First-principles data

[DFT-HSE06] hafnium zirconium niobium nitride (Hf3Zr3Nb2N8) (C2/m), neutral C in an interstitial position, 48-atom cell: average DOS within approximately ±0.4 eV of the Fermi level = 0.249 states/eV per atom
[OFR2] C3GeSi3Sn (P3m1), neutral H in an interstitial position, 48-atom cell (remark: doubtful: the cells may differ in a second way, such as a distortion that only some of them made, so their differences needn't come from the stated change): average DOS within approximately ±0.4 eV of the Fermi level = 0.118 states/eV per atom
[DFT-HSE06] ClTe2ThTl (P-1), Se substitutional on Cl, 1 in 6 (remark: doubtful): net μ_spin per cell = 0.500 μ_B, max. atomic spin moment ms = 0.193 μ_B
[DFT-PBEsol] hafnium rhodium germanide (HfRh3Ge2) (P6_3/mmc): lowest Γ-point phonon frequency excluding acoustic modes (imaginary reported as negative) = 63.85 1/cm
[DFT-PBEsol] GeRuSi (P4/nmm): average DOS within approximately ±0.2 eV of the Fermi level = 0.275 states/eV per atom, G_VRH = 84.03 GPa, E_VRH = 215.6 GPa, C11 = 265.1 GPa, C12 = 127.4 GPa, C13 = 86.59 GPa
[revTPSS] B2 VRu (Pm-3m): average DOS within approximately ±0.4 eV of the Fermi level = 1.606 states/eV per atom
[vdW-DF-cx] O8Si3Zn2 (C2/m), H substitutional on O (site 1 of 4), 1 in 24: net μ_spin per cell = 1 μ_B, max. atomic spin moment ms = 0.243 μ_B
[DFT-HSE06] YRhPO (P4/nmm), (101) surface, 10.5 Å film: work function Φ = 4.47 eV